DFT results

Compound; Functional; Remark; Formation energy E_f with respect to gaseous CH4, H2O and H2 [eV]
CH3C(O)CHC(CH2)O adsorbed on Rh(100); r²SCAN+rVV10//rev-vdW-DF2; the same calculation in rev-vdW-DF2 missed its lab check; 4.05